Calculated properties

compound, symmetry, functional, result
ScTlS2, P63/mmc, "an optimally tuned hybrid (PBE-based, with a spin-orbit correction)", "theoretical excess of the least direct gap over the band gap, by the optimally tuned hybrid 1.36 eV"
elpasolite ScLiK2F6, Fm-3m, an optimally tuned hybrid (PBE-based), "theoretical excess of the least direct gap over the band gap, by the optimally tuned hybrid 0.00 eV; tuned share of exact exchange at short range 44.4 %; spread of the Wannier function that it's tuned on 0.67 Å²"
TlTeF5, P1, "an optimally tuned hybrid (PBE-based, with a spin-orbit correction)", "theoretical excess of the least direct gap over the band gap, by the optimally tuned hybrid 0.40 eV"
cubic cesium hexabromostannate, -, "an optimally tuned hybrid (PBE-based, with a spin-orbit correction)", "theoretical excess of the least direct gap over the band gap, by the optimally tuned hybrid 0.00 eV"
GeSi2O6, I-42d, "an optimally tuned hybrid (PBE-based, with a spin-orbit correction)", "theoretical excess of the least direct gap over the band gap, by the optimally tuned hybrid 0.00 eV"
InNaCs2Br6, Fm-3m, "an optimally tuned hybrid (PBE-based, with a spin-orbit correction)", "theoretical excess of the least direct gap over the band gap, by the optimally tuned hybrid 0.00 eV"
Ca3SiH2, Pnma, an optimally tuned hybrid (PBE-based), "theoretical excess of the least direct gap over the band gap, by the optimally tuned hybrid 0.00 eV; tuned share of exact exchange at short range 16.1 %; spread of the Wannier function that it's tuned on 5.64 Å²"
titanium dioxide, C2/m, an optimally tuned hybrid (PBE-based), "theoretical excess of the least direct gap over the band gap, by the optimally tuned hybrid 0.28 eV; tuned share of exact exchange at short range 21.0 %; spread of the Wannier function that it's tuned on 1.09 Å²"
KBaSb, P63/mmc, "an optimally tuned hybrid (PBE-based, with a spin-orbit correction)", "theoretical excess of the least direct gap over the band gap, by the optimally tuned hybrid 0.22 eV"
alpha-Al2O3, R-3c, an optimally tuned hybrid (PBE-based), "theoretical excess of the least direct gap over the band gap, by the optimally tuned hybrid 0.00 eV; tuned share of exact exchange at short range 35.6 %; spread of the Wannier function that it's tuned on 0.83 Å²"
Sc2O2Se, P63/mmc, "an optimally tuned hybrid (PBE-based, with a spin-orbit correction)", "theoretical excess of the least direct gap over the band gap, by the optimally tuned hybrid 0.58 eV"
AgSrLiTe2, P3m1, "an optimally tuned hybrid (PBE-based, with a spin-orbit correction)", "theoretical excess of the least direct gap over the band gap, by the optimally tuned hybrid 0.00 eV"
Pb2BaF6, P-6, "an optimally tuned hybrid (PBE-based, with a spin-orbit correction)", "theoretical excess of the least direct gap over the band gap, by the optimally tuned hybrid 0.26 eV"
BaNa2Si2O6, P21, "an optimally tuned hybrid (PBE-based, with a spin-orbit correction)", "theoretical excess of the least direct gap over the band gap, by the optimally tuned hybrid 0.00 eV"
Li2ZrN2, P-3m1, "an optimally tuned hybrid (PBE-based, with a spin-orbit correction)", "theoretical excess of the least direct gap over the band gap, by the optimally tuned hybrid 0.75 eV"
Ba2OSe, P4/nmm, "an optimally tuned hybrid (PBE-based, with a spin-orbit correction)", "theoretical excess of the least direct gap over the band gap, by the optimally tuned hybrid 0.00 eV"